crystal & space group & theory & shear modulus [GPa] & modulus of elasticity in tension [GPa] \\
\hline
ordered Ga$_{0.5}$Al$_{0.5}$Te & P$\bar{6}$m2 & r2SCAN & 12 & 29 \\
AlTeI & Pnma & r2SCAN+rVV10 & 11 & 28 \\
Sr$_{3}$P$_{2}$ & C2/m & r2SCAN+rVV10 & 18 & 47 \\
BaGeO$_{3}$ & P2$_{1}$/c & r2SCAN & 30 & 79 \\
HfZr9In2 & P4/mmm & r2SCAN & 49 & 126 \\
Bi$_{4}$V$_{2}$O$_{11}$ & P2$_{1}$/c & r2SCAN & 36 & 88 \\
TiNb$_{4}$Mo$_{3}$ & Pmmm & r2SCAN & 57 & 157 \\
YB5O9 & P21/c & r2SCAN & 59 & 146 \\
K$_{3}$AsSe$_{3}$ & P2$_{1}$3 & r2SCAN & 8 & 20 \\
CaMoN$_{2}$ & P6$_{3}$/mmc & r2SCAN & 162 & 395 \\
Rh$_{2}$Ta$_{9}$S$_{6}$ & P$\bar{6}$2m & r2SCAN & 53 & 140 \\
2H-CuAlO2 & P63/mmc & r2SCAN & 89 & 230 \\
Sc2V2O7 & C2/m & r2SCAN+U & 54 & 146 \\
Mo5C2 & C2/c & PBEsol & 136 & 354 \\
RbYO$_{2}$ & R$\bar{3}$m & r2SCAN & 52 & 130 \\
ZrAl2 & Fd-3m & r2SCAN & 104 & 244 \\
Ba2PBr & R-3m & r2SCAN & 17 & 42 \\
Ho$_{2}$Ni$_{3}$Ir & R$\bar{3}$m & r2SCAN & 55 & 147 \\
Ti2Ta3Mo4 & P-3m1 & r2SCAN & 56 & 154 \\
Sc$_{3}$Hf$_{2}$Sb$_{3}$ & P6$_{3}$/mcm & r2SCAN & 50 & 128 \\
Ba3Au3Zn & C2/m & r2SCAN+rVV10 & 13 & 36 \\
Sr3Au4Al4 & I-43m & r2SCAN & 17 & 47 \\
Dy$_{2}$CuGe$_{4}$O$_{12}$ & P$\bar{1}$ & r2SCAN & 44 & 116 \\
Zn$_{2}$SnO$_{4}$ & R$\bar{3}$ & r2SCAN & 35 & 93 \\
Sm$_{3}$Cu$_{4}$Sn$_{4}$ & Immm & r2SCAN & 55 & 136 \\
Cu2Ga2Te3S & C2 & r2SCAN & 30 & 78 \\
Nb$_{3}$Mo$_{13}$ & Pm$\bar{3}$m & r2SCAN & 115 & 300 \\
GdSbTe$_{3}$ & R3m & r2SCAN+rVV10 & 20 & 49 \\
CrIn$_{31}$Sn$_{16}$Se$_{16}$ & P2 & r2SCAN+rVV10 & 17 & 44 \\
Ca$_{5}$Hg$_{3}$ & I4/mcm & r2SCAN+rVV10 & 10 & 26 \\
ordered HgTe$_{0.2}$Se$_{0.8}$ & R3m & r2SCAN+rVV10 & 12 & 34 \\
FePd$_{2}$Cu & P4/mmm & r2SCAN & 55 & 148 \\